Q: What does DD-PBE0 on HSE06 geometries give for F on N's site next to P on N's site in wurtzite GaN (P63mc) (charge +1, spin 1/2, about C1 symmetry, nucleus: Ga with 3 N at 1.91 to 1.94 Å, 2.96 Å from the atom with the most spin) (remark: this charge is never the stable one; the isotropic part lacks core polarization)?
A: The A<sub>iso</sub>(⁶⁹Ga) is 362 MHz and the anisotropic part (A∥ − a<sub>iso</sub>)/2 of the ⁶⁹Ga hyperfine interaction is 40.0 MHz.